First-principles data

When a surface Al atom (bonded to 5 O, and to F of the adsorbate; 3.3 Å below the adsorbate-free surface's top heavy atom) beside reacted ClF3 (split into ClFO (with O from the slab, with no bond to the surface) and 2 × F (on Al)) on a-Al2O3 with OH coverage of 7.2 nm⁻² (surface coverage 0.90 nm⁻²) is calculated with r²SCAN+rVV10 (remark: one small patch, and a learned potential made the glass; the surface is metastable, as it has a lower form; other products may be lower), the shortest bond length Al-O is 1.78 Å, the longest bond length Al-O is 2.01 Å and the bond length Al-F (to the adsorbate) is 1.87 Å.